DFT results

The band of the bend of SiH bonded to Ge and two Si (4 modes per cell) at the reacting site before the step H* + H* → H2(g) (at two bonded surface atoms (Si-H and Ge-H)) on H-covered Si(110) surface (1.3 nm² cell) was studied in DFT (PBEsol) (remark: not checked against measurements; rough, from few k-points), where its IR intensity per cell summed over both in-plane directions equals 1300 km/mol.